DFT results

crystal  symmetry  system  functional  calculated smallest direct gap [eV]  experiment
Al₃In₅PSb₇  Pmm2, no. 25  same cell size and shape as Ga₅Al₃PSb₇  HLE17  0.721  -
SnPb₃SeTe₃  R3m, no. 160  -  HSE06  0.707  -
PbCdSe₂ (lead cadmium selenide)  P3m1, no. 156  -  HSE06  1.897  -
Pb₅Se₂Te₃  Immm, no. 71  -  HSE06  0.964  -
InAl₂As₃ (indium aluminum arsenide)  Imm2, no. 44  under uniaxial strain of -1% in the [001] direction  HSE06@PBE  1.859  -
CoBiS₃ (cobalt bismuth sulfide)  C2/m, no. 12  -  r2SCAN+rVV10  0.621  -
SnSb₂Te₄  R3̄m, no. 166  under uniaxial strain of +1.5% in the [11̄00] direction  HSE06  0.452  -
AlIn₅P₅Sb  Pmm2, no. 25  under uniaxial strain of +2% in the [100] direction  M08-SO  2.370  -
HAlS₂  Pmn2₁, no. 31  -  LDA  1.593  -
Ag₂InYBa₂S₂Se₄  C2/m, no. 12  under uniaxial strain of +1.5% in the [100] direction  GLLB-SC  1.601  -
SnMgP₂O₈  C2/m, no. 12  biaxial ε_∥ = +1%, (010) plane  B3PW91  5.198  -
Al₂Ag₂SeS₃  C2, no. 5  -  AK13  3.300  -
Tl2SnCl6  Fm-3m  +1.5% biaxial strain in the (001) plane  PBEsol  2.288  -
C₁₄H₄Te₁₂  P1̄, no. 2  -  HSE06+D3(BJ)  1.104  -
Ag₂ZnC₂O₆  P3̄, no. 147  -  DD-r2SCANH  5.497  -
BaCrO₄ (barium chromium oxide)  I4₁/a, no. 88  -  B1WC  4.122  BaCrO4 (Pnma): band gap 2.6 eV